Calculated properties

| compound | symmetry | functional | result | experiment |
|---|---|---|---|---|
| AsBa4BiO | Cmcm | r2SCAN+rVV10 shifted to the HSE06 gap | RI at 589 nm (along a) 3.42; refractive index n_b at 589 nm 3.75; refractive index n in the crystallographic c direction at λ = 589 nm 3.37 | - |
| calcium chromite | Cmcm | r2SCAN+U shifted to the HSE06 gap | RI at 589 nm (along a) 2.18; refractive index n_b at 589 nm 2.15; refractive index n in the crystallographic c direction at λ = 589 nm 2.16 | - |
| K5RhO4F2 | Amm2 | r2SCAN shifted to the HSE06 gap | RI at 589 nm (along a) 1.77; refractive index n_b at 589 nm 1.73; refractive index n in the crystallographic c direction at λ = 589 nm 1.81 | - |
| BaClCuO4P | P212121 | r2SCAN shifted to the HSE06 gap | RI at 589 nm (along a) 1.74; refractive index n_b at 589 nm 1.78; refractive index n in the crystallographic c direction at λ = 589 nm 1.79 | - |
| AsBeRb | C2/m | r2SCAN+rVV10 shifted to the HSE06 gap | n(589 nm) at 31° from c 2.22; n (λ = 589 nm, E at 46° to a) 2.74; refractive index n_b at 589 nm 2.96 | - |
| Cs2Hg3I8·H2O | Cm | r2SCAN shifted to the HSE06 gap+SOC | refractive index n_b at 589 nm 2.25; n (λ = 589 nm, E at 26° to a) 2.30; n(589 nm) at 43° from c 2.42 | - |
| AlF12Na6 | R-3 | r2SCAN shifted to the HSE06 gap | refractive index at 589 nm (E ⊥ c) 1.46; refractive index n in the crystallographic c direction at λ = 589 nm 1.47 | - |
| KNb5O13 | Pbcm | r2SCAN shifted to the HSE06 gap | RI at 589 nm (along a) 2.25; refractive index n_b at 589 nm 2.29; refractive index n in the crystallographic c direction at λ = 589 nm 2.24 | - |
| C17H13ClO6 | P-1 | r2SCAN+rVV10 shifted to the HSE06 gap | index of refraction at 46° to the b-axis for a wavelength of 589 nm 1.65; n(589 nm) at 34° from c 1.79; n (λ = 589 nm, E at 35° to a) 1.84 | - |
| Br2Li4S | P4122 | r2SCAN shifted to the HSE06 gap | refractive index at 589 nm (E ⊥ c) 1.78; refractive index n in the crystallographic c direction at λ = 589 nm 1.77 | - |
| C8H16CuN2O5 | Pmmn | r2SCAN+rVV10 shifted to the HSE06 gap | RI at 589 nm (along a) 1.72; refractive index n_b at 589 nm 1.66; refractive index n in the crystallographic c direction at λ = 589 nm 1.68 | - |
| F7LaSi | P21/m | r2SCAN shifted to the HSE06 gap | refractive index n_b at 589 nm 1.43; n(589 nm) at 34° from c 1.43; n (λ = 589 nm, E at 46° to a) 1.44 | - |
| Mg2ZnAs2 | P3m1 | r2SCAN shifted to the HSE06 gap | refractive index at 589 nm (E ⊥ c) 3.73; refractive index n in the crystallographic c direction at λ = 589 nm 3.91 | - |
| Ga2O9Y4 | P21/c | r2SCAN shifted to the HSE06 gap | n (λ = 589 nm, E at 24° to a) 1.86; n(589 nm) at 42° from c 1.87; refractive index n_b at 589 nm 1.89 | - |
| Cl6HgNpSn | P312 | r2SCAN+rVV10 shifted to the HSE06 gap | refractive index at 589 nm (E ⊥ c) 1.91; refractive index n in the crystallographic c direction at λ = 589 nm 1.72 | - |
| Cs2S5U2 | Cmce | r2SCAN+rVV10 shifted to the HSE06 gap | RI at 589 nm (along a) 2.37; refractive index n_b at 589 nm 3.26; refractive index n in the crystallographic c direction at λ = 589 nm 3.26 | - |
| Bi2Sb2Se3Te3 | R3m | r2SCAN+rVV10 shifted to the HSE06 gap | refractive index at 589 nm (E ⊥ c) 6.14; refractive index n in the crystallographic c direction at λ = 589 nm 5.83 | - |
| Cd4OS3 | Pmn21 | r2SCAN shifted to the HSE06 gap | RI at 589 nm (along a) 2.48; refractive index n_b at 589 nm 2.52; refractive index n in the crystallographic c direction at λ = 589 nm 2.57 | - |
| AcLiO5U | C2/c | r2SCAN shifted to the HSE06 gap | n(589 nm) at 13° from c 1.95; refractive index n_b at 589 nm 2.03; n (λ = 589 nm, E at 31° to a) 2.08 | - |
| CsTlHg2Se4 | I222 | r2SCAN+rVV10 shifted to the HSE06 gap | RI at 589 nm (along a) 3.16; refractive index n_b at 589 nm 2.90; refractive index n in the crystallographic c direction at λ = 589 nm 2.57 | - |
| thallium manganese trichloride | Pnma | r2SCAN+U shifted to the HSE06 gap | RI at 589 nm (along a) 1.99; refractive index n_b at 589 nm 2.00; refractive index n in the crystallographic c direction at λ = 589 nm 2.00 | TlMnCl3 (G0, cubic perovskite, Pm-3m): refractive index 1.9527 (at 546.1 nm, 337 K), refractive index 1.9459 (at 577 nm, 337 K) |
| CaSc2HfO6 | R3 | r2SCAN shifted to the HSE06 gap | refractive index at 589 nm (E ⊥ c) 2.00; refractive index n in the crystallographic c direction at λ = 589 nm 1.94 | - |
| Li4PmTb3Te8 | R-3m | r2SCAN+rVV10 shifted to the HSE06 gap | refractive index at 589 nm (E ⊥ c) 3.32; refractive index n in the crystallographic c direction at λ = 589 nm 3.05 | - |
| C4H4FN3O | P21/c | r2SCAN+rVV10 shifted to the HSE06 gap | n (λ = 589 nm, E at 37° to a) 1.47; refractive index n_b at 589 nm 1.96; n(589 nm) at 51° from c 1.98 | - |
| arsenopyrite-type rhodium diantimonide | - | r2SCAN shifted to the HSE06 gap | n (λ = 589 nm, E at 47° to a) 4.72; refractive index n_b at 589 nm 5.26; n(589 nm) at 21° from c 5.40 | - |
| C4H8BF4LiO | P21/c | r2SCAN+rVV10 shifted to the HSE06 gap | n (λ = 589 nm, E at 12° to a) 1.45; n(589 nm) at 32° from c 1.46; refractive index n_b at 589 nm 1.47 | - |
| Na2S6Sn2Zn | Fdd2 | r2SCAN+rVV10 shifted to the HSE06 gap | RI at 589 nm (along a) 2.33; refractive index n_b at 589 nm 2.30; refractive index n in the crystallographic c direction at λ = 589 nm 2.29 | - |
| C15H15NSe2 | P-1 | r2SCAN+rVV10 shifted to the HSE06 gap | n(589 nm) at 33° from c 1.72; index of refraction at 60° to the b-axis for a wavelength of 589 nm 1.96; n (λ = 589 nm, E at 36° to a) 2.08 | - |
| lithium metatantalate | Pnma | r2SCAN shifted to the HSE06 gap | RI at 589 nm (along a) 2.26; refractive index n_b at 589 nm 1.98; refractive index n in the crystallographic c direction at λ = 589 nm 2.15 | LiTaO3 (R3c): refractive index 2.176 (single crystal, in the basal plane, n0), refractive index 2.18 (at 550 nm, along c, 300 K) |
| Sb2Sr2Zn | Ibam | r2SCAN+rVV10 shifted to the HSE06 gap | RI at 589 nm (along a) 3.89; refractive index n_b at 589 nm 3.97; refractive index n in the crystallographic c direction at λ = 589 nm 4.41 | - |
| Ag2As2BaCa | P-3m1 | r2SCAN+rVV10 shifted to the HSE06 gap | refractive index at 589 nm (E ⊥ c) 4.20; refractive index n in the crystallographic c direction at λ = 589 nm 3.96 | - |
| CsRuCl6 | R-3m | r2SCAN+rVV10 shifted to the HSE06 gap | refractive index at 589 nm (E ⊥ c) 3.91; refractive index n in the crystallographic c direction at λ = 589 nm 3.58 | - |